First-principles data

RPBE//rev-vdW-DF2 gives H₂* on (CH₃)₃CN-precovered Mo(321), 3.0 (CH₃)₃CN nm⁻² (1.67 nm² cell) (remark: the same calculation in rev-vdW-DF2 missed its lab check on clean surfaces; the layer rearranges into a higher form than its reference, and a lower one may exist; an adsorbed state may be short-lived; it may split as it lands; the layer has a lower arrangement that the search missed; the search may have missed a lower arrangement of the layer; the clean surface's cell may differ in width) a change in adsorption energy from the clean surface (positive if weaker) of 0.65 eV.